Calculated properties

Q: What does r2SCAN meta-GGA give for BaTeO₄ (barium tellurate) (space group #14) (at 300 kelvin)?
A: The cubic forces at classical thermal displacements percent of harmonic is 14, the four phonon percent of heat carrying phonons scattering is 9 and the tunnelling percent of conductivity is 8.

Q: What does r2SCAN meta-GGA give for BaSnTeO6 (space group P312) (at 600 K)?
A: The cubic forces at classical thermal displacements percent of harmonic is 19, the four phonon percent of heat carrying phonons scattering is 12 and the tunnelling percent of conductivity is 8.

Task: estimate the r2SCAN+rVV10 result for NbSe₂Cl₂ (space group #2) (at 300 kelvin).
Answer: cubic forces at classical thermal displacements percent of harmonic 16, four phonon percent of heat carrying phonons scattering 5 and tunnelling percent of conductivity 2

Task: estimate the r2SCAN+rVV10 result for Ba₆Te₃Se₂S (space group #12) (at 600 kelvin).
Answer: cubic forces at classical thermal displacements percent of harmonic 28, four phonon percent of heat carrying phonons scattering 16 and tunnelling percent of conductivity 12

Task: estimate the r2SCAN+rVV10 result for YBiSe₃ (space group #160) (at 300 kelvin).
Answer: cubic forces at classical thermal displacements percent of harmonic 19, four phonon percent of heat carrying phonons scattering 6 and tunnelling percent of conductivity 2

Q: What does r2SCAN meta-GGA give for La₂HfO₅ (space group #62) (at 300 kelvin)?
A: The cubic forces at classical thermal displacements percent of harmonic is 14, the four phonon percent of heat carrying phonons scattering is 4 and the tunnelling percent of conductivity is 8.

Q: What does r2SCAN+rVV10 give for MgSnAsP (space group Cc) (at 600 K)?
A: The cubic forces at classical thermal displacements percent of harmonic is 25, the four phonon percent of heat carrying phonons scattering is 16 and the tunnelling percent of conductivity is 2.

Task: estimate the r2SCAN meta-GGA result for Na₄Al₃Ge₃O₁₂I sodalite (at 300 kelvin).
Answer: cubic forces at classical thermal displacements percent of harmonic 16, four phonon percent of heat carrying phonons scattering 15 and tunnelling percent of conductivity 17

Q: What does r2SCAN meta-GGA give for Sr₂CuF₆ (space group #64) (at 300 kelvin)?
A: The cubic forces at classical thermal displacements percent of harmonic is 22, the four phonon percent of heat carrying phonons scattering is 20 and the tunnelling percent of conductivity is 17.

Q: What does r2SCAN+rVV10 give for Ga₂Te₃ (gallium(III) telluride) (space group #9) (at 300 kelvin)?
A: The cubic forces at classical thermal displacements percent of harmonic is 18, the four phonon percent of heat carrying phonons scattering is 12 and the tunnelling percent of conductivity is 2.

Q: What does r2SCAN+rVV10 give for BaCaZnP₂ (space group #36) (at 600 kelvin)?
A: The cubic forces at classical thermal displacements percent of harmonic is 25, the four phonon percent of heat carrying phonons scattering is 11 and the tunnelling percent of conductivity is 12.

Q: What does r2SCAN+rVV10 give for Ba₅TeS₄ (space group #12) (at 600 kelvin)?
A: The cubic forces at classical thermal displacements percent of harmonic is 27, the four phonon percent of heat carrying phonons scattering is 11 and the tunnelling percent of conductivity is 13.

Q: What does r2SCAN meta-GGA give for Hf₃Si₂ (space group #127) (at 300 kelvin)?
A: The cubic forces at classical thermal displacements percent of harmonic is 12, the four phonon percent of heat carrying phonons scattering is 13 and the tunnelling percent of conductivity is 0.00.

Q: What does r2SCAN meta-GGA give for Li₈TaNb₇O₂₄ (space group #146) (at 300 kelvin)?
A: The cubic forces at classical thermal displacements percent of harmonic is 15 and the four phonon percent of heat carrying phonons scattering is 6.

Q: What does r2SCAN meta-GGA give for SrMoO₄ (strontium molybdate) (space group #14) (at 300 kelvin)?
A: The cubic forces at classical thermal displacements percent of harmonic is 15, the four phonon percent of heat carrying phonons scattering is 29 and the tunnelling percent of conductivity is 47.

Q: What does r2SCAN meta-GGA give for CaB₄S₇ (space group #31) (at 600 kelvin)?
A: The cubic forces at classical thermal displacements percent of harmonic is 18, the four phonon percent of heat carrying phonons scattering is 19 and the tunnelling percent of conductivity is 33.

Q: What does r2SCAN meta-GGA give for CoNiSi4 (space group P4/mmm) (at 300 K)?
A: The cubic forces at classical thermal displacements percent of harmonic is 15, the four phonon percent of heat carrying phonons scattering is 5 and the tunnelling percent of conductivity is 1.

Task: estimate the r2SCAN+U result for Sr₂FeAlO₆ (space group #123) (at 600 kelvin).
Answer: cubic forces at classical thermal displacements percent of harmonic 22, four phonon percent of heat carrying phonons scattering 13 and tunnelling percent of conductivity 19

Q: What does r2SCAN meta-GGA give for Cu2Si2AsP3 (space group C2) (at 300 K)?
A: The cubic forces at classical thermal displacements percent of harmonic is 20, the four phonon percent of heat carrying phonons scattering is 7 and the tunnelling percent of conductivity is 1.

Q: What does r2SCAN meta-GGA give for LaCuMnSe₃ (space group #11) (at 300 kelvin)?
A: The cubic forces at classical thermal displacements percent of harmonic is 22, the four phonon percent of heat carrying phonons scattering is 9 and the tunnelling percent of conductivity is 17.

Q: What does r2SCAN+U give for Na₂CoCl₄ (sodium tetrachlorocobaltate) (space group #62) (at 300 kelvin)?
A: The cubic forces at classical thermal displacements percent of harmonic is 28, the four phonon percent of heat carrying phonons scattering is 16 and the tunnelling percent of conductivity is 25.

Q: What does r2SCAN meta-GGA give for In2Si2O7 (space group Fd-3m) (at 300 K)?
A: The cubic forces at classical thermal displacements percent of harmonic is 10, the four phonon percent of heat carrying phonons scattering is 9 and the tunnelling percent of conductivity is 24.

Task: estimate the r2SCAN+rVV10 result for Ba₃LaScS₆ (space group #167) (at 300 kelvin).
Answer: cubic forces at classical thermal displacements percent of harmonic 16, four phonon percent of heat carrying phonons scattering 4 and tunnelling percent of conductivity 10

Q: What does r2SCAN meta-GGA give for Na₂Si₂O₅ (sodium disilicate) (space group #14) (at 600 kelvin)?
A: The cubic forces at classical thermal displacements percent of harmonic is 20, the four phonon percent of heat carrying phonons scattering is 19 and the tunnelling percent of conductivity is 35.